DFT results

Within PBE, USc₂O₆ [P4₂/mnm] is found to have a magnetization M of 0.00 μB/atom.

Within r2SCAN, CoLaO₃ [R3̄c] is found to have a theoretical density of 7.41 g/cm3. When it is measured, the density is 7280 kg/m³ (298 K, theoretical density from lattice constants).

Ni₃MnN [P4/mmm] was studied in r2SCAN, where its cell volume per atom equals 10.6 Å³ per atom.

double perovskite IrLa₂LiO₆ was studied in r2SCAN, where its maximum on-site magnetic moment equals 0.80 Bohr magnetons, its volume magnetization μ_0M equals 0.00 T and its ferromagnetic stabilization energy relative to the lowest competing magnetic order equals -2 meV per magnetic atom.

spodiosite-type Ca₂AsO₄Cl was studied in r2SCAN, where its formation energy from the elements equals -2.59 eV per atom.

WRuNaO₆ [P2₁/m] was studied in r2SCAN+rVV10, where its formation energy from the elements equals -1.84 eV per atom.

Within r2SCAN, FeCs₂H₅ [C2/m] is found to have a magnetization M of 0.00 μB/atom.

Within PBE, FeMnNa₂H₆ [R3m] is found to have a maximum on-site magnetic moment of 3.28 Bohr magnetons, a volume magnetization μ_0M of 0.59 T and a ferromagnetic stabilization energy relative to the lowest competing magnetic order of 14 meV per magnetic atom.

SiTeS [R3̄] (anion: S) was studied in r2SCAN, where its hydrolysis energy (forming H₂S) equals -1.53 eV per H₂O.

Within r2SCAN, FeUSi [Pnma] is found to have an exothermicity of the reaction with ice of 3.57 eV per molecule.

Al₃LiSb₂Te₂ [F4̄3m] was studied in HSE06, where its calculated electronic band gap equals 1.32 eV.

Within r2SCAN+rVV10, Ti2PTe2 [R-3m] is found to have a magnetization M of 0.00 μB/atom.

Within HSE06, PtGeS [Pca2₁] is found to have a calculated electronic band gap of 1.42 eV.

ZrSc₂YN₄ [I4/mmm] was studied in r2SCAN, where its formation energy from the elements equals -2.05 eV per atom.

Within r2SCAN, Sn₂MgGd₂ [P4/mbm] is found to have a theoretical density of 7.08 g/cm3, an E_hull (compound itself excluded from the hull) of 6 meV/atom, an atomisation energy per atom of 3.96 eV per atom and a total DOS at the Fermi energy of 0.29 per eV per atom.

Hf₂LiAsS₃ [P1̄] was studied in HSE06, where its calculated electronic band gap equals 1.11 eV.

MnMoP [P6̄2m] (j: 0.84, double counting: fixed, kelvin: 600) was studied in PBEsol+DMFT at 600 K with J = 0.84 eV and a fixed double counting, where its magnetic-ion contribution to the states at the poorer edge of the DMFT gap (0 if there is no gap or a wide band sets it) equals 0.0 %.

Within r2SCAN, TlMn₂SbTe [I4mm] is found to have a maximum altermagnetic splitting ΔE_max of 0.39 eV, an average altermagnetic (AM) splitting of opposite-spin bands of 0.163 eV and a stabilization energy of the best altermagnetic state over the best non-altermagnetic state of 3.1 meV per magnetic atom.

Within r2SCAN, Co [P6₃/mmc] is found to have a magnetization M of 1.79 μB/atom. Measurements on Co (phase not stated) find a saturation moment per atom of 1.72 μB (at absolute zero).

In₃Pd₂Y₁₂ [I4/mmm] was studied in r2SCAN, where its cell volume per atom equals 28.6 Å³ per atom.

Within r2SCAN+rVV10, AuCsCl₃ [P4̄2₁c] is found to have a theoretical density of 4.24 g/cm3, an E_hull (compound itself excluded from the hull) of 71 meV/atom and an atomisation energy per atom of 2.95 eV per atom.

Within HSE06, Lu4O5I2 [P-4m2] is found to have a calculated electronic band gap of 2.51 eV.

Within r2SCAN+rVV10, Y₂CsAsS₂ [P3̄m1] is found to have a magnetization M of 0.00 μB/atom.

Within r2SCAN, Mg₂PbO₄ [Imma] is found to have a bulk modulus B_0 of 131 GPa.